Computed values

## Al1 Nb1 W1 (space group Imma, No. 74)
OFR2 results
average DOS within approximately ±0.2 eV of the Fermi level: 0.641 states/eV per atom

## Lu2In3Ga3N8 (space group P3m1)
DFT-PBEsol results
minimum optical phonon frequency ω<sub>min</sub> at the Γ point (imaginary modes negative): 32.05 1/cm

## Hf2 N6 Nb1 Zr3 (space group P-62m, No. 189)
SCAN results
average DOS within approximately ±0.4 eV of the Fermi level: 0.309 states/eV per atom

## F1 La1 Te1 (space group P4/nmm, No. 129)
PET-OMAD-S (machine-learned potential) results
incompressibility: 54 GPa

## hexagonal MoP, +1% biaxial strain in the (0001) plane
DFT (LDA) results
average DOS within approximately ±0.2 eV of the Fermi level: 0.436 states/eV per atom
mean Fermi speed: 5.703 10⁵ m/s

## Br3 Sc1 (space group Pm-3m, No. 221)
DFT-r2SCAN results
mean atomic volume: 37 Å3/atom

## C3 S1 Se2 Y6 (space group C2/m, No. 12), at 4.5 GPa
MACE-MPA-0 (machine-learned potential) results
remark: without LO-TO splitting
highest optical phonon frequency at Γ: 437 1/cm

## Ge1 Zn5 (space group C2/m, No. 12)
DFT-HSE06 results
E<sub>form</sub>: 0.1 eV per atom

## Al1 Ge1 Pt2 Sr1 (space group I-4m2, No. 119)
DFT-r2SCAN results
E<sub>form</sub>: -0.9 eV per atom

## Al4 La1 Ni2 Sc1 (space group Amm2, No. 38)
DFT-PBEsol results
bulk resistivity at room temperature: 71 μΩ-cm

## C1 Nb1 Ti1 (space group Pmmn, No. 59)
DFT-PBEsol results
remark: without LO-TO splitting
highest optical phonon frequency at Γ: 675 1/cm

## Bi2 Ge1 Se1 Te3 (space group R3m, No. 160)
DFT (LDA) results
mean atomic volume: 29 Å3/atom